DFT results

| crystal | symmetry | system | method | result |
|---|---|---|---|---|
| NbCrO4 | Cmmm, #65 | uniaxial strain ε = +2.25% along [010] | PBE | density of electronic states g(E) within roughly 0.2 eV on either side of the Fermi level 0.169 states/eV per atom; spin polarisation in the vicinity of the Fermi level 93.06 %; highest spin moment of any atom 2.327 μB; E(ε) − E(0) 5.277 meV atom⁻¹; uniaxial stress (tension positive) 6.590 GPa |
| BiGaCu6 | P-6m2, #187 | under biaxial strain of +1% in the (0001) plane | AM05 | density of electronic states g(E) within roughly 0.2 eV on either side of the Fermi level 0.301 states/eV per atom |